{"formula": "Pd3AuSn2Sb6", "sg": "R-3", "xc": "r2SCAN meta-GGA", "D(E) averaged from about 0.4 eV below to about 0.4 eV above EF [states/eV per atom]": 0.432}
{"formula": "Mg3Pt12Ag", "sg": "P4/mmm", "case": "neutral V_Pt (site 3 of 5), supercell of 32 atoms", "xc": "r2SCAN+SOC", "D(E) averaged from about 0.4 eV below to about 0.4 eV above EF [states/eV per atom]": 0.745}
{"formula": "Zr2Mo2SiGe", "sg": "P21/m", "xc": "OFR2", "D(E) averaged from about 0.4 eV below to about 0.4 eV above EF [states/eV per atom]": 0.472}
{"formula": "L12 FePd3", "case": "Ni_Fe, 1 in every 8 substituted", "xc": "r2SCAN meta-GGA", "D(E) averaged from about 0.4 eV below to about 0.4 eV above EF [states/eV per atom]": 0.788, "near-EF spin polarization [%]": -46.54, "net μ_spin per cell [μB]": 31.87, "largest on-site spin moment [μB]": 3.470}
{"formula": "MgY3N", "sg": "Pm-3m", "case": "neutral Y vacancy, 40-atom cell", "xc": "DFT (PBEsol)", "D(E) averaged from about 0.4 eV below to about 0.4 eV above EF [states/eV per atom]": 0.879}
{"formula": "CaZn4Si3", "sg": "P4/mmm", "case": "neutral V_Zn, supercell of 32 atoms", "xc": "HSE06 hybrid DFT", "D(E) averaged from about 0.4 eV below to about 0.4 eV above EF [states/eV per atom]": 0.188}
{"formula": "YSc2Pd4Zn", "sg": "R-3m", "xc": "GAM", "D(E) averaged from about 0.4 eV below to about 0.4 eV above EF [states/eV per atom]": 0.730}
{"formula": "Sc14Hf14Ir19Pd2", "sg": "P-1", "case": "dopant pair: middle", "xc": "HSE03", "D(E) averaged from about 0.4 eV below to about 0.4 eV above EF [states/eV per atom]": 0.268}
{"formula": "BaAu3Ge", "sg": "C2/m", "case": "As_Ge, 1 in every 6 substituted", "xc": "WC", "D(E) averaged from about 0.4 eV below to about 0.4 eV above EF [states/eV per atom]": 0.372}
{"formula": "BaPtAl6", "sg": "P4/mmm", "case": "neutral V_Al (9-fold site), supercell of 32 atoms", "xc": "HSE06 hybrid DFT", "D(E) averaged from about 0.4 eV below to about 0.4 eV above EF [states/eV per atom]": 0.286}
{"formula": "CaMg4Ag2", "sg": "P42/mnm", "case": "neutral N interstitial, 28-atom cell", "xc": "AM05", "D(E) averaged from about 0.4 eV below to about 0.4 eV above EF [states/eV per atom]": 0.400}
{"formula": "Cu3Sn", "sg": "I4/mmm", "xc": "HSE06 hybrid DFT", "D(E) averaged from about 0.4 eV below to about 0.4 eV above EF [states/eV per atom]": 0.215}
{"formula": "AgCuZnGeTe4", "sg": "I-4", "case": "Cd substituting for Ag, 20% Cd", "xc": "HSE06 hybrid DFT", "D(E) averaged from about 0.4 eV below to about 0.4 eV above EF [states/eV per atom]": 0.148}
{"formula": "YMn2Ga2C", "sg": "P4/mmm", "case": "neutral V_Ga, supercell of 24 atoms", "xc": "DFT (PBEsol)", "D(E) averaged from about 0.4 eV below to about 0.4 eV above EF [states/eV per atom]": 0.616, "near-EF spin polarization [%]": -25.44, "net μ_spin per cell [μB]": 8.444, "largest on-site spin moment [μB]": 1.258}
{"formula": "Zr3TaSe8", "case": "P_Se (site 4 of 4) in a sheet, 12.5% P substitution", "xc": "DFT (PBEsol)", "D(E) averaged from about 0.4 eV below to about 0.4 eV above EF [states/eV per atom]": 0.218}
{"formula": "WTi3Mo2C6", "sg": "C2/m", "case": "neutral V_Ti (site 2 of 2), supercell of 36 atoms", "xc": "DFT (PBEsol)", "D(E) averaged from about 0.4 eV below to about 0.4 eV above EF [states/eV per atom]": 0.323}
{"formula": "Ba2PdCuN", "sg": "P4/mmm", "case": "C_N, 1 in every 6 substituted", "xc": "r2SCAN meta-GGA", "D(E) averaged from about 0.4 eV below to about 0.4 eV above EF [states/eV per atom]": 0.286}
{"formula": "Al4Hf2NbC6", "sg": "R-3m", "case": "Hg_Al (4-fold site), 1 in every 16 substituted", "xc": "r2SCAN+SOC", "D(E) averaged from about 0.4 eV below to about 0.4 eV above EF [states/eV per atom]": 0.197}
{"formula": "CoPt3Al4", "sg": "R3", "xc": "PBEsol+SOC", "D(E) averaged from about 0.4 eV below to about 0.4 eV above EF [states/eV per atom]": 0.539}
{"formula": "Ru3NiAl4", "sg": "Pmmm", "case": "Co_Ni, 1 in every 4 substituted", "xc": "r2SCAN+SOC", "D(E) averaged from about 0.4 eV below to about 0.4 eV above EF [states/eV per atom]": 0.591}
{"formula": "Ta2CSb2", "sg": "R-3m", "case": "Zr_Ta, 1 in every 14 substituted", "xc": "rVV10", "D(E) averaged from about 0.4 eV below to about 0.4 eV above EF [states/eV per atom]": 0.483}
{"formula": "Y4As3Te", "sg": "P63/mmc", "case": "Se_Te, 1 in every 6 substituted", "xc": "BEEF-vdW", "D(E) averaged from about 0.4 eV below to about 0.4 eV above EF [states/eV per atom]": 0.261}
{"formula": "TaWMoCo9", "sg": "R3m", "case": "Nb_Ta, 1 in every 4 substituted", "xc": "HSE06 hybrid DFT", "D(E) averaged from about 0.4 eV below to about 0.4 eV above EF [states/eV per atom]": 0.417}
{"formula": "Nb2W2SeTe7", "sg": "P3m1", "case": "Sb_Te (site 6 of 7), 1 in every 21 substituted", "xc": "rMS-RPBEl", "D(E) averaged from about 0.4 eV below to about 0.4 eV above EF [states/eV per atom]": 0.539}
{"formula": "Sc5MoN6", "sg": "C2/m", "case": "O_N (site 2 of 2), 1 in every 18 substituted", "xc": "r2SCAN meta-GGA", "D(E) averaged from about 0.4 eV below to about 0.4 eV above EF [states/eV per atom]": 0.370}
{"formula": "SrLaCoH6", "sg": "F-43m", "case": "Pd_Co, 1 in every 8 substituted", "xc": "DFT (PBEsol)", "D(E) averaged from about 0.4 eV below to about 0.4 eV above EF [states/eV per atom]": 0.325, "near-EF spin polarization [%]": 11.11, "net μ_spin per cell [μB]": 5.783, "largest on-site spin moment [μB]": 0.680}
{"formula": "Ca2AgIn8", "sg": "P4/mmm", "case": "neutral In interstitial, 44-atom cell", "xc": "vdW-DF3-opt1", "D(E) averaged from about 0.4 eV below to about 0.4 eV above EF [states/eV per atom]": 0.426}
{"formula": "Ba8RhPtAg2", "sg": "P2/m", "xc": "DFT (PBEsol)", "D(E) averaged from about 0.4 eV below to about 0.4 eV above EF [states/eV per atom]": 0.636}
{"formula": "Ru4Cu3Al7", "sg": "P4/mmm", "xc": "HSE06 hybrid DFT", "D(E) averaged from about 0.4 eV below to about 0.4 eV above EF [states/eV per atom]": 0.222, "polycrystalline shear modulus in the Voigt-Reuss-Hill approximation [GPa]": 104.4, "E_VRH [GPa]": 260.7, "elastic constant C11 [GPa]": 305.6, "elastic constant C12 [GPa]": 126.5, "elastic constant C13 [GPa]": 102.7}
{"formula": "Hf4Co7Ge6", "sg": "Im-3m", "xc": "vdW-DF-cx", "D(E) averaged from about 0.4 eV below to about 0.4 eV above EF [states/eV per atom]": 0.523}
{"formula": "Y3Al2", "sg": "P4/mbm", "case": "neutral Al vacancy, 30-atom cell", "xc": "DFT (PBEsol)", "D(E) averaged from about 0.4 eV below to about 0.4 eV above EF [states/eV per atom]": 1.237}
{"formula": "Zr3Ti3GaSb2", "sg": "P-62m", "case": "Hf_Ti, 11.1% Hf substitution", "xc": "HSE06 hybrid DFT", "D(E) averaged from about 0.4 eV below to about 0.4 eV above EF [states/eV per atom]": 0.296}